Computed values

[r²SCAN] zinc-blende InP in F-43m, no. 216, H-Se pair (H_i–Se_P), charge state 0, C_3v symmetry: bond length H-In (at the defect, 64-site cell, one k-point) = 1.877 Å, net spin moment = 0 μB